Simulation summary

interstitial H near the interface of Al2O3 on 4H-SiC(0001), 2.0 Å into the amorphous Al2O3 from interface 1, the Si face, (0001), of 4H-SiC against Al2O3, bonded to 1 O at charge +1, bonded to 2 Al at charge -1; r2SCAN (remark: one site in one model; the same calculation in HSE06 missed its lab check); E(+1/-1) − EV in terms of the 4H-SiC valence band edge 1.87 eV
vacant C site near the SiO₂/4H-SiC interface, SiO₂ on both polar faces, 6.4 Å deep in 4H-SiC from interface 1, SiO₂ on the (0001) Si face, 4-fold Si-coordinated site; TASK (remark: one site in one model; the same calculation in HSE06 missed its lab check); E(+2/+1) − EV in terms of the 4H-SiC valence band edge 1.29 eV; E(+1/0) − EV in terms of the 4H-SiC valence band edge 1.38 eV; E(0/-1) − EV in terms of the 4H-SiC valence band edge 2.44 eV; E(-1/-2) − EV in terms of the 4H-SiC valence band edge 2.39 eV